Calculated properties

r2SCAN+D3(BJ) predicts that C<sub>6</sub>H<sub>5</sub>IN<sub>2</sub> [P-1, No. 2] has a computed band gap of 1.44 eV.

MACE-MPA-0 (machine-learned potential) gives Pb<sub>7</sub>S<sub>5</sub>Se<sub>2</sub> [C2/m, No. 12] a formation energy of -0.55 eV per atom.

DFT-PBEsol predicts that NpFe<sub>2</sub> intermetallic [Fd-3m, No. 227] has a density of 14.72 g/cm³, a mean distance to the nearest neighbour of 2.543 Å, a lattice constant a of 6.803 Å and a mean distance from the Fe site to its 6 nearest neighbours of 2.405 Å. As measured, it has a = 7.144 Å (Laves phase, polycrystal).

PBE+U predicts that thallium nickel vanadium oxide (Tl<sub>2</sub>NiV<sub>3</sub>O<sub>8</sub>) [R-3m, No. 166] has a volume of 12.9 Å³ per atom.

DFT-PBEsol gives ZnLa2PbO6 [R-3] (remark: doubtful) a hole mass (harmonic mean over directions) of 0.996 m_e.

DFT-HSE06 predicts that Pb4CdTe5 [I4/mmm] (+2% biaxial strain in the (001) plane) has a computed smallest direct gap of 1.383 eV, an energy relative to the unstrained cell of 8.093 meV/atom and a mean in-plane stress, positive in tension of 1.877 GPa.

PET-MAD-S 1.6+D3(BJ) (machine-learned potential) predicts that Hf<sub>3</sub>S<sub>5</sub>Se [Cm, No. 8] (+0.75% shear, axes [010] and [100]) has an energy relative to the unstrained cell of 0.086 meV/atom and a shear stress of 0.156 GPa.

AM05 gives Ti<sub>3</sub>Sn intermetallic [Pm-3m, No. 221] (remark: doubtful) a mean Fermi velocity of 1.902 10⁵ m/s.

DFT-PBEsol predicts that GeSi<sub>4</sub>C<sub>4</sub>Sn [I-4, No. 82] (remark: without LO-TO splitting) has a highest zone-center phonon frequency of 761 cm⁻¹.

DFT-HSE06 predicts that a sheet of B2NP (on the lattice of B2NAs) has a computed band gap of 2.71 eV.

PET-OMat-S (machine-learned potential) predicts that Sc4ZnAuAg6 [I4mm] has a shear modulus (Hill average) of 35.56 GPa, a Young's modulus (Hill average) of 94.07 GPa, an elastic constant C11 of 167.2 GPa, an elastic constant C12 of 27.31 GPa, an elastic constant C13 of 63.46 GPa and an elastic constant C33 of 155.9 GPa.

AM05 predicts that MnCo4In5 [P4/mmm] (remark: doubtful: it includes the strain energy of another functional's geometry) has a formation energy of 0.15 eV per atom.

LDA+SOC predicts that UPdAs2 [P4/nmm] has a computed band gap of 0.00 eV.

DFT-r2SCAN predicts that W2RuPt [Pmmm] has a density of 18.30 g/cm³, a mean distance to the nearest neighbour of 2.686 Å, a lattice constant a of 2.772 Å, a lattice constant b of 3.924 Å, a lattice constant c of 5.540 Å and a mean distance from the Ru site to its 12 nearest neighbours of 2.748 Å.

HSE06+D3 predicts that tin hydride (SnH<sub>8</sub>) [I-4m2, No. 119] (at 1 GPa) (remark: doubtful: two programs disagree under rev-vdW-DF2) has a volume of 11.6 Å³ per atom.

DFT-HSE06 gives MnFe<sub>8</sub>Ni<sub>3</sub> intermetallic [Pmmm, No. 47] (at 2.5 GPa) a volume of 12.1 Å³ per atom.

vdW-DF-cx gives cobalt tin hydride (CoSnH<sub>6</sub>) [R-3, No. 148] a density of states within about 0.2 eV of the Fermi level of 0.166 states/eV per atom.

DFT-HSE06 gives ZrMgLiNaSe<sub>4</sub> [P2/m, No. 10] (under uniaxial strain of -0.5% in the [100] direction) a longest distance from Zr to its first shell of neighbours of 2.725 Å and a mean transverse strain of 0.114 %.

DFT-PBEsol gives a nanosheet of GeSb<sub>2</sub>Te<sub>4</sub> a hole mass (harmonic mean over directions) of 0.228 m_e.

DFT-r2SCAN gives Ni5Cu3In4 [P3m1] (at 4 GPa) a lattice constant a of 4.225 Å, a lattice constant c of 10.52 Å, a density of 9.630 g/cm³, a mean distance to the nearest neighbour of 2.556 Å, a shortest distance from Cu to its first shell of neighbours of 2.503 Å and a longest distance from Cu to its first shell of neighbours of 3.040 Å.

WC gives MgAg<sub>2</sub>SiO<sub>4</sub> [I-4, No. 82] a computed band gap of 0.64 eV.

DFT (LDA) predicts that Pd<sub>3</sub>Al intermetallic [Cmmm, No. 65] has a formation energy of -0.60 eV per atom.

DFT-r2SCAN gives rubidium lithium zinc sulfide (RbLiZnS<sub>2</sub>) [I-4m2, No. 119] a volume of 21.6 Å³ per atom.

DFT-HSE06 gives yttrium silicide (YSi<sub>2</sub>) [I4<sub>1</sub>/amd, No. 141] (in the unit cell of USi<sub>2</sub>) a density of states within about 0.2 eV of the Fermi level of 0.300 states/eV per atom.

EAM (force field) predicts that MgZr<sub>2</sub>Pt<sub>9</sub> intermetallic [P4/mmm, No. 123] ((110) plane strained biaxially by +1%) has an energy relative to the unstrained cell of 0.645 meV/atom and a mean in-plane stress, positive in tension of 0.651 GPa.

DFT-HSE06 predicts that Cu2ZnZrSe4 [Ama2] has a computed band gap of 0.95 eV.

PBEsol+SOC gives Cr<sub>4</sub>FeAl<sub>5</sub> intermetallic [P4/mmm, No. 123] a computed band gap of 0.00 eV.

MACE-MPA-0 (machine-learned potential) predicts that ordered In<sub>0.8</sub>Ga<sub>0.2</sub>Sb [R-3m, No. 166] (remark: without LO-TO splitting) has a highest zone-center phonon frequency of 104 cm⁻¹.

HSEsol predicts that Zr<sub>2</sub>Sn<sub>3</sub>SSe<sub>9</sub> [P3m1, No. 156] has a computed smallest direct gap of 1.549 eV.

DFT-PBEsol predicts that wurtzite HgSe [P6<sub>3</sub>mc, No. 186] has a formation energy of -0.20 eV per atom. When HgSe (α, F-43m) is measured, the formation enthalpy is -60 kJ/mol (298.15 K, third-law evaluation, gas flow vapour pressure).

HSE03 predicts that KErS2 [P63/mmc] has a computed band gap of 3.05 eV.

DFT-PBEsol gives CrRu<sub>2</sub> intermetallic [C2/m, No. 12] ((001) plane strained biaxially by -1.2%) a density of states within about 0.2 eV of the Fermi level of 1.020 states/eV per atom, an energy relative to the unstrained cell of 7.783 meV/atom and a mean in-plane stress, positive in tension of -7.612 GPa.